With HISS+SOC, we obtain for the Cu₂CdGeS₃Te(010) surface (space group Cm) (15.8 Å film) an ionisation energy of 6.4 eV.
Calculations on a (100)-oriented surface of In₃Ga₂Sn₂ intermetallic (space group C2/m) (5.1 Å film) with MS0 yield a work function of 4.2 eV.
Calculations on the calcium indium lead bromide CaIn₂PbBr₆ (space group R3) with DFT (LDA) yield a theoretical band gap of 2.9 eV.
Calculations on MgYPd₂ intermetallic (space group P4/mmm) with PET-OMat-S (machine-learned potential) yield an isotropic shear modulus μ (Hill approximation) of 28.63 GPa, an isotropic Young's modulus in the Voigt–Reuss–Hill (VRH) scheme of 77.18 GPa, an elastic modulus C11 of 107.0 GPa, an elastic modulus C12 of 71.11 GPa, an elastic modulus C13 of 71.84 GPa and an elastic modulus C33 of 119.7 GPa.
Calculations on the (100) surface of NiSeO3 (space group Pnma) (11.7 Å film) with r²SCAN+rVV10 (remark: not the ground state) yield a net spin moment of 0.4 μ_B/atom.
Calculations on neutral V(Mo) in tin molybdenum selenide SnMoSe₄ (space group Cm) (36-atom cell) with HSE12s yield a DOS within ~0.4 eV of EF of 0.211 states/eV per atom.
With PET-OMat-S (machine-learned potential), we obtain for TaNbCr4 (space group I-4m2) a formation energy referenced to the Fd3̄m phases of TaCr₂ and NbCr₂ of -1.238 meV per atom.
Calculations on K(Ba) (10-fold site) in barium vanadium oxide Ba₃VO₅ (space group I4/mcm) (1 in 12) with SCAN+rVV10 (remark: doubtful: it includes the strain energy of another functional's geometry) yield an energy of substitution of 1.5 eV.
Calculations on a neutral Ca-on-Ga antisite (8-fold site) in CaIrGa3 (space group I4mm) (25-atom cell, from the pure elements) with hybrid DFT (HSE06) (remark: doubtful: it includes the strain energy of another functional's geometry) yield an E_f of 1.1 eV.
With DFT (r2SCAN), we obtain for Hg substituting for Ag in AgCu2SbSe4 (space group I-42m) (1 in 4) a DOS within ~0.4 eV of EF of 0.272 states/eV per atom.
Calculations on VS2H (space group R3m) with optB88-vdW yield a volume per atom of 13 Å³/atom.
Calculations on the (100) surface of KCaAs (space group P4/nmm) (7.6 Å film) with DFT (r2SCAN) yield a surface energy of 0.6 J/m².
Calculations on Pb substituting for Mo (14-fold site) in Mo4Cr3 (space group Cmmm) (1 in 16) with DFT (LDA) yield a DOS within ~0.4 eV of EF of 0.964 states/eV per atom.
With vdW-DF, we obtain for RhSe₂O₈ (space group C2/m) a theoretical band gap of 0.0 eV.
With vdW-DF2, we obtain for the (101) surface of VIr2 (space group I41/amd) (11.2 Å film) (remark: doubtful: it includes the strain energy of another functional's geometry) a surface energy of 2.4 J/m².
With DFT (LDA), we obtain for the YScAsTe(112̄0) surface (space group R3m) (8.0 Å film) a work function of 3.8 eV.
Calculations on LaPtGeSi (space group P2₁/m) with r²SCAN+D3(BJ)-ATM+SOC (remark: doubtful: it includes the strain energy of another functional's geometry) yield a ΔHf of -1.1 eV per atom.
Calculations on La₂Pt₆Ga intermetallic (space group C2/m) with MACE-MPA-0 (machine-learned potential) yield a ΔHf of -1.0 eV per atom.
With PET-OMAD-S (machine-learned potential), we obtain for neutral Zn(Bi) (site 1 of 2) in Sr₈ZnBi₅ intermetallic (space group I4̄) (28-atom cell, from the pure elements) an E_f of 2.5 eV.
Calculations on the inverse trirutile Cr₂WO₆(100) surface (space group P4₂/mnm) (9.1 Å film) with AM05 (remark: not the ground state) yield a net spin moment of 0.7 μ_B/atom.
Calculations on neutral V(Mn) in manganese iron germanide MnFeGe (space group P6̄2m) (27-atom cell) with DFT (r2SCAN) yield a DOS within ~0.4 eV of EF of 0.545 states/eV per atom, a degree of spin polarisation around EF of -56.05 %, a total magnetic moment per cell of 43.03 μ_B and a maximum local spin moment of 3.352 μ_B.
Calculations on a (100)-oriented surface of Mg₃PdCu intermetallic (space group Cmcm) (8.9 Å film) with DFT-PBEsol yield a work function of 3.9 eV.
Calculations on the (100) surface of HfGeO4 (space group P-421m) (6.9 Å film) with WC (remark: doubtful: it includes the strain energy of another functional's geometry) yield a surface energy of 1.2 J/m².
Calculations on the (110) surface of InTaO3 (space group C2/m) (12.5 Å film) with HISS yield an electron affinity χ of 3.6 eV.